YCuP in P-6m2 was studied in r2SCAN, where its elastic constant (C11) equals 251 GPa, its elastic constant (C12) equals 84.2 GPa, its elastic constant (C13) equals 54.0 GPa, its elastic constant (C33) equals 184 GPa and its elastic constant (C44) equals 78.4 GPa. Within r2SCAN, FePd4Cu4 in I4/mmm is found to have a states at the Fermi level per eV per atom of its element (Fe 3d) of 0.66, a states at the Fermi level per eV per atom of its element (Pd 4d) of 0.24 and a states at the Fermi level per eV per atom of its element (Cu 3d) of 0.11. Within r2SCAN, SrPt2Ga2 in I4/mmm is found to have a unscreened plasma energy of free electrons of 4.18 eV, a least unscreened plasma energy over polarisations of 3.65 eV, a lowest plasmon of 13.89 eV, a plasmonic quality −ε1/ε2 at 633 nm of 0.34, a sunlight absorbed by an opaque piece of 37 % and a daylight through a 10 nm film of 29 %. Rh3Cu5 in R-3m was studied in r2SCAN, where its mean Bader basin volume (Rh) equals 14.9 Å³ and its mean Bader basin volume (Cu) equals 11.1 Å³.